## HfNi2Cu (No. 139)
GGA-PBEsol results
average DOS within approximately ±0.2 eV of the Fermi level: 0.387 states/eV per atom
average Fermi velocity: 4.721 10⁵ m/s
isotropic shear modulus μ (Hill approximation): 76.36 GPa
Young's modulus (Voigt–Reuss–Hill average): 201.4 GPa
C11: 249.9 GPa
C12: 158.0 GPa

## A15 Cr3Ir, point defect Pb_{Ir}, on 1 of 8 sublattice sites
rev-vdW-DF2 results
average DOS within approximately ±0.4 eV of the Fermi level: 1.318 states/eV per atom

## (100)-oriented Rh2In2Sn surface (No. 127), d_slab = 7.1 Å
GGA-PBEsol results
work function Φ: 4.54 eV

## Zr2SeTe2S (No. 8)
vdW-DF-cx results
remark: doubtful: it includes the strain energy of another functional's geometry
ΔHf: -1.28 eV per atom